Computed values

Crystal, Symmetry, Case, Method, Remark, Result
gaseous MnCp(CO)(NH3), -, name: ammine(carbonyl)(cyclopentadienyl)manganese, ωB97X-D3(BJ), a ground state's spin is unsure, shortest Mn-C distance (center to ligand) 1.775 Å; longest Mn-C distance (center to ligand) 2.230 Å; Mn-N distance 2.097 Å; C-Mn-Cp angle 129 degrees; C-Mn-N angle 99 degrees; Cp-Mn-N angle 132 degrees
pre-reactive complex for gas-phase ligand exchange between NbH2F3 and BH3 to form NbH3F2 and BH2F, -, 2S+1 = 1, ωB97X-D3(BJ), -, H-B Mayer bond order (additional bond between the two reactants) 0.70; total Hirshfeld charge on the first reactant's atoms 0.12 e
reaction C2H2* → 2 CH* on Al-terminated θ-CuAl2(001) precovered with 5.5 N per nm², -, surface cell area 1.46 nm², harmonic transition-state theory on RPBE//rev-vdW-DF2, "the surface itself rearranges; the layer rearranges into a higher form than its reference, and a lower one may exist; an adsorbed state may be short-lived; the barrier may be too high, as the path starts above the reactants' lowest state", log10 of the forward rate constant in s⁻¹ (200 °C) 1.4; log10 of the forward rate constant in s⁻¹ (300 °C) 3.4; log10 of the forward rate constant in s⁻¹ (400 °C) 4.8
adsorbate-free cubic-phase TaN(100) with structural distortion, -, "C atom (bonded to 2 H, C and Zn, and to Ta of the surface; one of 2 alike) of intact adsorbed ZnEt2, coverage 0.65 × 10¹⁴ cm⁻²", r²SCAN ΔSCF on r²SCAN+rVV10 geometries, "not checked against measurements; the thin slab distorts; the surface is metastable, as it has a lower form; the slab is probably too thin, so it may be 0.4 eV off", "core-level C 1s binding-energy shift (relative to C bonded to 2 H, C and Zn in gaseous ZnEt2, after adding the adsorbate-free surface's work function) -1.42 eV; initial-state part of the C 1s shift (relative to C bonded to 2 H, C and Zn in gaseous ZnEt2, after adding the adsorbate-free surface's work function) 0.80 eV; final-state (screening) part of the C 1s shift (relative to C bonded to 2 H, C and Zn in gaseous ZnEt2, after adding the adsorbate-free surface's work function) -2.22 eV"
HCOO on Ru(10-15) in the presence of preadsorbed Cp (1.8 × 10¹⁴ cm⁻²), -, surface cell area 1.69 nm², rev-vdW-DF2, -, shortest bond from adsorbate O to surface Ru 2.09 Å; O-C bond length within the adsorbate 1.27 Å; C-H bond length within the adsorbate 1.11 Å
wurtzite GaN, P63mc, "B on Ga's site next to S on N's site, charge +1, Cs symmetry, local vibrational mode: the 3rd highest of 8", PBEsol at r²SCAN's lattice, may lie within the host's longitudinal optical band, harmonic wavenumber 733 cm-1
gas-phase abstraction W((CH3)3CN)2(N(CH3)2)2 + CH3 → W((CH3)3CN)2(CH3NCH2)(N(CH3)2) + CH4, -, -, transition-state theory with Eckart tunneling on PW6B95-D3(BJ)//ωB97X-D3(BJ), not checked against measurements, "log10 of the rate constant in cm³ molecule⁻¹ s⁻¹ (100 °C, high-pressure limit) -16.1; log10 of the rate constant in cm³ molecule⁻¹ s⁻¹ (200 °C, high-pressure limit) -15.7; log10 of the rate constant in cm³ molecule⁻¹ s⁻¹ (300 °C, high-pressure limit) -15.3; log10 of the rate constant in cm³ molecule⁻¹ s⁻¹ (400 °C, high-pressure limit) -15.0"
reaction of F⁻ with Si(OH)3-Si(OH)3 in water breaking the Si-Si bond (cluster model of Si), -, "3 additional explicit water molecules, 1 M etchant, associative mechanism", PBE0-D3(BJ)/SMD//B3LYP-D4, this method missed its lab check; the change with temperature is unreliable, "log10 of the Eyring rate per bond in s⁻¹ (80 °C, 1 mol/L of etchant) 0.4"
single Sn adatom at a type-A step edge (square microfacet) of Pt(111), -, -, RPBE, -, energy at the step's foot relative to the terrace -0.568 eV
F-43m InSb containing 4.5×10²⁰ cm⁻³ of S_Sb defects (3.12% of Sb sites), -, "ordered neutral dopants, r2SCAN+rVV10 lattice parameters of the pristine host, spin-orbit coupling neglected", HSE06 on r²SCAN geometries, this method missed its lab check, rise of the absorption edge (undoped host with as many electrons in rigid bands) 1.046 eV; optical effective mass (undoped host with as many electrons in rigid bands) 0.177 m_e; unscreened plasma energy (undoped host with as many electrons in rigid bands) 1.87 eV
amorphous phase of In-Ga-Zn-O with 1:2:1 cation stoichiometry, -, "O atom (bonded to 1 In and 2 Ga; 2.73 Å from the defect) at interstitial H (charge -1; as H on metal; nearest metals Zn at 1.6 Å, Ga at 1.8 Å, Ga at 2.6 Å, Ga at 3.2 Å and In at 3.2 Å)", r²SCAN, such values missed their lab check; a learned potential made the glass; usually not the lowest form at this charge; includes a lasting rearrangement of the glass, quadrupole coupling C_Q of ¹⁷O 4.70 MHz; field-gradient asymmetry η 0.34
beta-Si3N4, P63/m, "Al on Si's site next to Al on Si's site, charge -1, spin 1/2, about Cs symmetry, nucleus: Si with 4 N at 1.69 to 1.75 Å, 4.4 Å from the atom with the most spin, mean of 2 alike", HSE06, the isotropic part lacks core polarization, isotropic ²⁹Si hyperfine coupling a 0.82 MHz; axial ²⁹Si hyperfine coupling b (A∥ = a + 2b) -0.15 MHz